Calculated properties

| crystal | case | method | remark | result |
|---|---|---|---|---|
| NO adsorption on the pristine TiN(111) slab with Ti termination | molecular adsorption, coverage 1.08 nm⁻² | r2SCAN+rVV10 | the slab's magnetism is unchecked; the slab's magnetism is probably much exaggerated | shortest O_ads–Ti_surf bond distance 2.10 Å; shortest N_ads–Ti_surf bond distance 1.92 Å; largest change in d(N–O) from the free to the adsorbed molecule 0.256 Å |
| SiCl3OCH(CH3)2 adsorbed on the (131) surface of C54-phase TiSi2 with mixed Si/Ti termination (lattice parameters a < b < c) | - | rev-vdW-DF2 | - | smallest bond length between O of the adsorbate and Ti of the surface 2.26 Å; smallest bond length between Cl of the adsorbate and Ti of the surface 2.85 Å; intramolecular C–C bond length of the adsorbed species 1.51 Å; C-O bond length of the adsorbed species 1.51 Å; O-Si bond length of the adsorbed species 1.65 Å; maximum Si-Cl bond length within the adsorbate 2.08 Å |